Calculated properties

DFT-PBE predicts that 3R-InCuO2 (remark: the highest polar mode's) has a TO phonon frequency at Γ of 582 cm⁻¹.
HSEsol predicts that rock salt RbBr (Fm-3m) has a TO phonon frequency at Γ of 87.0 cm⁻¹. Measurements on it find a zone-centre TO phonon of 87.6 cm⁻¹ (single crystal).
PBE0 predicts that spinel Cr2ZnS4 (Fd-3m) (remark: the highest polar mode's) has a TO phonon frequency at Γ of 384 cm⁻¹.
revPBE+D3 predicts that zinc blende GaN has a TO phonon frequency at Γ of 539 cm⁻¹. Experimentally, it has a zone-centre TO phonon of 555 cm⁻¹ (zincblende, 298 K, Raman).
BLYP predicts that orthorhombic MoO3 (remark: it relaxed far from the starting structure; the highest polar mode's) has a TO phonon frequency at Γ of 1003 cm⁻¹.
PET-MAD, harmonic, on a structure that the potential relaxed and DFT didn't predicts that rock salt CdO has a TO phonon frequency at Γ of 273 cm⁻¹. Experimentally, it has a zone-centre TO phonon of 270 cm⁻¹ (cubic).
DFT (LDA) predicts that B1 NaCl has a TO phonon frequency at Γ of 189 cm⁻¹. Measurements on NaCl (Fm-3m) find a zone-centre TO phonon of 164 cm⁻¹ (300 K, reststrahlen frequency).
PBE+D3 gives orthorhombic W3Al2O12 (remark: D3 may have made this false; the highest polar mode's) a TO phonon frequency at Γ of 1030 cm⁻¹.
r2SCAN+rVV10 predicts that CaF2 (Fm-3m) has a TO phonon frequency at Γ of 272 cm⁻¹. Experiment gives CaF2 (Fm-3m) a zone-centre TO phonon of 257 cm⁻¹ (fluorite).
PBE+U gives double perovskite FeNaCs2Cl6 (Fm-3m) (remark: the highest polar mode's) a TO phonon frequency at Γ of 234 cm⁻¹.
DFT-PBEsol gives zinc-blende InP (F-43m) a TO phonon frequency at Γ of 296 cm⁻¹. Measurements on it find a zone-centre TO phonon of 303.7 cm⁻¹ (bulk reference value).
PBE0 predicts that zinc blende GaAs has a TO phonon frequency at Γ of 270 cm⁻¹. In experiments on GaAs (F-43m), the zone-centre TO phonon is 268.5 cm⁻¹ (zincblende).
HSE06+D3 predicts that orthorhombic Li2GeO3 (Cmc21) (remark: the highest polar mode's) has a TO phonon frequency at Γ of 836 cm⁻¹.
revPBE gives geikielite (TiMgO3) (remark: the highest polar mode's) a TO phonon frequency at Γ of 677 cm⁻¹.
r2SCAN0 predicts that chalcopyrite-type ZnGeP2 (remark: the highest polar mode's) has a TO phonon frequency at Γ of 415 cm⁻¹.
BEEF-vdW predicts that B3 AlAs has a TO phonon frequency at Γ of 346 cm⁻¹. Measurements on it find a zone-centre TO phonon of 363 cm⁻¹ (zincblende, 300 K).